PBE run on Cs3Cu2AuZr3N6 (C222) (remark: doubtful: the gap is so narrow that the bands may be inverted) finished: hole effective mass m_h* harmonically averaged over directions = 1.534 m0
PBEsol run on ordered GaTe0.25Se0.25S0.5 (Pm) finished: hole effective mass m_h* harmonically averaged over directions = 0.615 m0, highest phonon frequency at q = 0 for the cell used in the calculation = 370.5 1/cm
PBE+D3(BJ) run on InGa2Se2S (Cm) finished: hole effective mass m_h* harmonically averaged over directions = 0.233 m0
LDA run on ordered Sc0.5Ga0.25Al0.25N (Cm) finished: hole effective mass m_h* harmonically averaged over directions = 0.445 m0
PBE run on Ba2CaHf2ZrO9 (Amm2) (remark: doubtful) finished: hole effective mass m_h* harmonically averaged over directions = 1.323 m0
AM05 run on Al2InGa3AsN5 (P3) finished: hole effective mass m_h* harmonically averaged over directions = 0.689 m0
PBE+D3 run on Mg2CdZnO4 (P3m1) finished: hole effective mass m_h* harmonically averaged over directions = 1.073 m0
PBEsol+D3 run on Be4TeSe3 (P-43m) finished: hole effective mass m_h* harmonically averaged over directions = 0.316 m0
PBE run on ordered CuIn0.25Ga0.25Al0.5O2 (P2/m) (remark: doubtful) finished: hole effective mass m_h* harmonically averaged over directions = 3.766 m0
LDA run on ZnGeSn2O6 (R3) finished: hole effective mass m_h* harmonically averaged over directions = 1.769 m0
r2SCAN+D3(BJ) run on AlB3N2P2 (P2_1/m) finished: hole effective mass m_h* harmonically averaged over directions = 0.445 m0
GLLB-SC run on GeSn2N4 (I-42d) (remark: doubtful) finished: hole effective mass m_h* harmonically averaged over directions = 1.587 m0
PBE run on MnTiI6 (R3) finished: hole effective mass m_h* harmonically averaged over directions = 0.963 m0, highest spin moment of any atom = 4.688 Bohr magnetons
rev-vdW-DF2 run on SnPtS4 (C2/m) (remark: doubtful) finished: hole effective mass m_h* harmonically averaged over directions = 0.636 m0
optB86b-vdW run on TiSiN2O (Cc) finished: hole effective mass m_h* harmonically averaged over directions = 2.125 m0
PBE+D3 run on BaSrOI2 (Ima2) (remark: doubtful) finished: hole effective mass m_h* harmonically averaged over directions = 1.216 m0
SCAN run on BP (P6_3/mmc), 2D form, 2 layers finished: hole effective mass m_h* harmonically averaged over directions = 0.167 m0
LDA run on As2Se3 (C2/m), 2D form, 1 layer finished: hole effective mass m_h* harmonically averaged over directions = 0.370 m0
LDA run on ordered In0.5AlGa0.5O3 (R3) (remark: doubtful) finished: hole effective mass m_h* harmonically averaged over directions = 1.716 m0
LDA run on MgZn2O3 (Cmc2_1) finished: hole effective mass m_h* harmonically averaged over directions = 0.703 m0
PBE+D3 run on BiSbTe3 (P2/m), 2D form, 1 layer finished: hole effective mass m_h* harmonically averaged over directions = 0.627 m0
LDA run on AgSO3F (C2/m) (remark: doubtful) finished: hole effective mass m_h* harmonically averaged over directions = 3.173 m0
rev-vdW-DF2 run on WSeTe (P6_3mc) finished: hole effective mass m_h* harmonically averaged over directions = 1.034 m0
rVV10 run on InCr3O4Cl4 (Pmm2) finished: hole effective mass m_h* harmonically averaged over directions = 1.058 m0, highest spin moment of any atom = 2.419 Bohr magnetons